Computed values

Crystal	Space group	System	Method	Remark	Defect formation energy [eV]
MgY3Pd2CuAl2	Amm2	neutral Y vacancy (site 2 of 2), 36-atom cell, from the pure elements	r2SCAN+SOC	doubtful: it includes the strain energy of another functional's geometry	3.21